With RPBE ΔSCF on r2SCAN+rVV10 geometries, we obtain for a Sb atom (bonded to 3 C) of gaseous trimethylantimony (SbMe3) (isolated molecule) (remark: its lab check passed, but lacked some of these elements; its calibration, in a metal, may not carry over) a Sb 3d5/2 core ionization energy (vacuum-level reference, calibrated using one measured peak) of 534.33 eV.